DFT results

| Compound | Space group | System | Functional | Remark | E_form [eV] |
|---|---|---|---|---|---|
| CaAg₁₁Zn intermetallic | P1̄ | point defect V_{Ag}[0] (next to 9 Ag, 2 Ca and 1 Zn), 26-atom host supercell, chemical potentials taken from the elemental phases | GGA-PBEsol | - | 0.95 |
| Zr7In | Fm-3m | neutral In vacancy, 32-atom cell, In-rich | r²SCAN | - | 3.64 |
| TaW₃S₄Se₄ | Imm2 | point defect Taᵢ[0], 24-atom host supercell, chemical potentials taken from the elemental phases | PET-OMat-S (machine-learned potential) | doubtful: it includes the strain energy of another functional's geometry | 1.25 |
| Sc₃ZrPd₁₂ intermetallic | P4/mmm | point defect V_{Pd}[0] (site 4 of 5), 32-atom host supercell, chemical potentials taken from the elemental phases | r²SCAN+SOC | doubtful: it includes the strain energy of another functional's geometry | 1.73 |
| MoPt3 | P4/mmm | neutral Pt-on-Mo antisite, 36-atom cell, Mo-rich | GGA-PBEsol | doubtful | 1.10 |
| C15 ScAl2 | Fd-3m | neutral Sc vacancy, 24-atom cell, Sc-rich | MACE-MPA-0 (machine-learned potential) | - | 2.51 |
| barium magnesium copper arsenide (Ba₂MgCu₃As₄) | P4̄m2 | point defect V_{As}[0] (site 3 of 3), 30-atom host supercell, chemical potentials taken from the elemental phases | HSE06 | doubtful: it includes the strain energy of another functional's geometry | 2.98 |
| Cu2HgSiSe4 | I-42m | neutral Si-on-Cu antisite, 32-atom cell, from the pure elements | HSE06 | doubtful: it includes the strain energy of another functional's geometry | 3.19 |
| ZrCoCu₂ intermetallic | I4/mmm | point defect Bᵢ[0], 36-atom host supercell, chemical potentials taken from the elemental phases | HSE06 | doubtful: it includes the strain energy of another functional's geometry | 1.07 |
| W₂Ir₃Zn intermetallic | P4/mmm | point defect Nᵢ[0], 24-atom host supercell, chemical potentials taken from the elemental phases | r²SCAN+SOC | doubtful: it includes the strain energy of another functional's geometry | 0.94 |
| ScTiNi4Ga2 | P-6m2 | neutral Ni vacancy (next to 3 Ga, 4 Ni, 3 Sc and 1 Ti), 32-atom cell, from the pure elements | LAK | doubtful: it includes the strain energy of another functional's geometry | 1.05 |
| HfPTe | C2/m | point defect Pᵢ[0], 30-atom host supercell, chemical potentials taken from the elemental phases | SevenNet-l3i5 (machine-learned potential) | doubtful: it relaxed to a cell whose proportions differ from the given one's by over 8% | 2.06 |
| Nb₄MoCN₄ | P3m1 | point defect N_{C}[0], 40-atom host supercell, chemical potentials taken from the elemental phases | GGA-PBEsol | - | -1.23 |
| palladium zinc tin germanide (Pd₄Zn₂SnGe) | P4/mmm | point defect V_{Pd}[0], 32-atom host supercell, chemical potentials taken from the elemental phases | r²SCAN | - | 0.94 |
| YPdAl₅ intermetallic | P4/mmm | point defect Pd_{Al}[0] (12-fold site), 28-atom host supercell, chemical potentials taken from the elemental phases | mBEEF | doubtful: it includes the strain energy of another functional's geometry | -1.62 |
| Rb₂KAu₃Bi₂ intermetallic | R3̄m | point defect Biᵢ[0], 32-atom host supercell, chemical potentials taken from the elemental phases | r²SCAN | doubtful | 1.55 |
| uranium bismuth telluride (UBiTe) | P4/nmm | point defect Bi_{U}[0], 24-atom host supercell, chemical potentials taken from the elemental phases | PBEsol+D3(BJ)-ATM | doubtful: it includes the strain energy of another functional's geometry | 1.03 |
| BaAu₂SiSe₄ | I222 | point defect V_{Ba}[0], 32-atom host supercell, chemical potentials taken from the elemental phases | GGA-PBEsol | - | 5.43 |
| WMo2Se3Te3 | - | neutral Se-on-Te antisite (next to 2 Mo and 1 W) in a sheet, 27-atom cell, from the pure elements | r²SCAN | - | -0.75 |
| beryllium cadmium mercury telluride (BeCdHgTe₃) | Cm | point defect V_{Hg}[0], 36-atom host supercell, chemical potentials taken from the elemental phases | HSE06 | doubtful: it includes the strain energy of another functional's geometry | 2.51 |
| NaY2AgSe4 | P2/m | neutral Na vacancy, 32-atom cell, from the pure elements | GGA-PBEsol | - | 2.72 |
| indium gallium aluminum phosphide (In₂Ga₅AlP₈) | P3m1 | point defect V_{In}[0] (site 1 of 2), 48-atom host supercell, chemical potentials taken from the elemental phases | AM05 | doubtful: it includes the strain energy of another functional's geometry | 2.93 |
| Cd₃Ga₂GeO₈ | Cm | point defect V_{Cd}[0] (site 2 of 3), 28-atom host supercell, chemical potentials taken from the elemental phases | r²SCAN | doubtful | 4.15 |
| SnGeO₂ | P4/nmm | point defect Geᵢ[0], 32-atom host supercell, chemical potentials taken from the elemental phases | rVV10 | - | 3.45 |
| titanium tantalum aluminum carbide (TiTaAlC) | P6̄m2 | point defect Ta_{Al}[0] (next to 6 Al and 6 Ta), 32-atom host supercell, chemical potentials taken from the elemental phases | SG4 | doubtful: it includes the strain energy of another functional's geometry | 1.50 |
| Pb₇S₃Se₄ | Cm | point defect Se_{S}[0] (site 2 of 3), 42-atom host supercell, chemical potentials taken from the elemental phases | PET-OMAD-S (machine-learned potential) | - | 0.05 |
| In₇GaPAs₇ | P1 | point defect V_{In}[0] (site 3 of 7), 32-atom host supercell, chemical potentials taken from the elemental phases | GGA-PBEsol | - | 3.11 |
| Hf₄CuZn₃ intermetallic | P4/mmm | point defect V_{Hf}[0] (14-fold site), 32-atom host supercell, chemical potentials taken from the elemental phases | GGA-PBEsol | - | 1.95 |
| indium aluminum nitride (In₅Al₃N₈) | Pm | point defect V_{In}[0] (site 2 of 4), 32-atom host supercell, chemical potentials taken from the elemental phases | r²SCAN+D4 | doubtful: it includes the strain energy of another functional's geometry | 6.39 |
| SrAgIn₂ intermetallic | Cmcm | point defect Ag_{In}[0], 32-atom host supercell, chemical potentials taken from the elemental phases | r²SCAN | - | 0.55 |
| Fe₁₃Ga₉ intermetallic | C2/m | point defect Hᵢ[0], Fe-rich environment, 44 atoms per supercell | r²SCAN+rVV10 | doubtful: it includes the strain energy of another functional's geometry | 0.50 |
| YRu2Ga2B | P4/mmm | neutral B-on-Ga antisite, 24-atom cell, from the pure elements | HSE06 | doubtful: it includes the strain energy of another functional's geometry | 1.26 |